Calculated properties

α-quartz SiO2(10-10), vicinal silanol coverage 7.6 nm⁻², reaction O-H* + AlMe3 → O-AlMe2* + CH4 (first ligand exchange), 1.31 nm² supercell; RPBE//r2SCAN+rVV10 (remark: r2SCAN+rVV10 missed its lab check on barriers); activation barrier from the adsorbed state 0.43 eV; energy of the transition state above the separated reactants 0.35 eV; energy barrier of the reverse surface reaction, from adsorbed products 2.17 eV